First-principles data

| Compound | Space group | Functional | Lowest zone-center optical phonon frequency (negative if imaginary) [cm^-1] |
|---|---|---|---|
| 3R-tungsten disulfide | R3m, No. 160 | rVV10 | 280.4 |